First-principles data

AlInSr2Te5 in No. 36; r²SCAN+rVV10; energy above the convex hull 42 meV atom⁻¹; atomization energy per atom 3.68 eV per atom; volumetric mass density 5.37 g/cm3; DFT+SOC formation energy -1.142 eV per atom